formula & case & functional & remark & BE(Ni 2p3/2) relative to the Fermi edge with single-line experimental calibration [eV] \\
\hline
clean NiSi(010) surface (indexed in Pnma with b as the shortest axis) & surface Ni atom (bonded to 4 Si, and to N of the adsorbate; 0.2 Å above the adsorbate-free surface's top heavy atom; one of 2 alike) beside intact adsorbed Sn(NMe2)4, surface coverage 0.44 nm⁻² & RPBE ΔSCF on r²SCAN+rVV10 geometries & its lab check passed, but had no case like this; the thin slab distorts; the surface is metastable, as it has a lower form; its calibration, in a metal, may not carry over; at best metastable, as a reacted form is lower & 852.97 \\